Calculated properties

- cubic NbN (niobium nitride) [Fm-3m], shear plane (111), shear direction [-1-12], remaining stresses zero: r²SCAN (remark: in r2SCAN the structure is unstable, or nearly so, even before it's strained) true shear stress at a shear strain of 1.4% 1.90 GPa, true shear stress at a shear strain of 3.5% 5.16 GPa, true shear stress at a shear strain of 7% 10.9 GPa, true shear stress at a shear strain of 10.5% 15.9 GPa, true shear stress at a shear strain of 14% 19.0 GPa, true shear stress at a shear strain of 17.5% 20.4 GPa
- Cl transfer to the surface (SiH2Cl2* → SiH2Cl* + Cl*) on the Si-terminated (112) slab of tetragonal WSi2 with a preadsorbed O layer of 12.9 atoms nm⁻², cell cross-section 1.24 nm^2: RPBE//rev-vdW-DF2 (remark: the barrier may be too high, as the path starts above the reactants' lowest state; the surface itself rearranges; the layer rearranges into a higher form than its reference, and a lower one may exist; may include a further rebuilding of the surface; it binds differently on the clean surface) ΔETS relative to the clean surface (gas-phase reference for both) 2.27 eV
- an α-In2Se3-type monolayer of GaInSeTe2 (Te-Ga-Se-In-Te from the bottom), the polar form is the one with its fourfold metal below, in the reversed form with its fourfold metal above, on the polar form's lattice: r²SCAN (remark: not checked against measurements; the gap closes away from the polar form, so it's sensitive to the k-mesh; the reversed form is unstable) energy difference ΔE with respect to the polar phase 554.50 meV per 5-atom cell
- Ga2O3 (amorphous), O atom (bonded to 3 Ga; to 4 Ga without the defect; 2.51 Å from the defect) at interstitial H (charge -1; as a hydroxyl; nearest metals Ga at 2.4 Å, Ga at 2.5 Å, Ga at 2.7 Å, Ga at 2.9 Å and Ga at 3.2 Å): r²SCAN (remark: such values missed their lab check; a learned potential made the glass; metals trap two of the electrons; includes a lasting rearrangement of the glass) C_Q (e²qQ/h) of ¹⁷O 5.60 MHz, electric-field-gradient (EFG) asymmetry η 0.48